First-principles data

When the (010) face of NbCuTe2 (niobium copper telluride) [P21/m, monoclinic] (t_film = 7.5 Å) is calculated with GGA-PBEsol, the conduction band minimum below the vacuum level is 4.25 eV. When the (11-20) surface of CsScS2 [R3m] (9.6 Å film) is calculated with GGA-PBEsol, the conduction band minimum below the vacuum level is 2.19 eV. When a film with its surfaces parallel to the (11-20) planes of ScInS2 (scandium indium sulfide) (roughly 7 angstroms thick, using the ordered phase's crystallographic axes, outermost sulfur atoms replaced by tellurium) is calculated with HSE, the conduction band minimum below the vacuum level is 3.57 eV. We ran WC on a (100) film of Pb4CdTe5 (about 8 Å thick ({322} on the underlying cubic axes)) and found that its conduction band minimum below the vacuum level is 4.10 eV. When the (11-20) face of SrHfP2 (strontium hafnium phosphide) [R3m, rhombohedral] (t_film = 7.6 Å) is calculated with DFT-LDA, the conduction band minimum below the vacuum level is 3.21 eV. We ran HLE16 on a ScAgTe2O8(010) slab [Cmmm, orthorhombic] (t_film = 10.7 Å) and found that its conduction band minimum below the vacuum level is 7.55 eV. We ran r²SCAN on the (11-20) surface of KIrS2 [P-3m1] (3.7 Å film) and found that its conduction band minimum below the vacuum level is 2.81 eV. We ran HSE on the (110) surface of BSi2As [I-42d] (3.6 Å film) and found that its conduction band minimum below the vacuum level is 4.38 eV. We ran r²SCAN on an ordered Cd0.2Hg0.8S0.4Se0.6(100) slab [I-4m2, tetragonal] (t_film = 8.5 Å) and found that its conduction band minimum below the vacuum level is 4.68 eV. When a (100) film of Li5CuO4 (about 10 Å thick (on the ordered crystal's own axes)) is calculated with r²SCAN, the conduction band minimum below the vacuum level is 3.05 eV. When a cesium tribromide(11-20) slab [R-3m, rhombohedral] (t_film = 16.0 Å) is calculated with v2-sregTM, the conduction band minimum below the vacuum level is 4.23 eV. We ran r2SCAN+D3(BJ) on a 2D sheet of scandium(III) selenide [P-3m1, trigonal] (thickness of 3 layers) and found that its conduction band minimum below the vacuum level is 5.00 eV.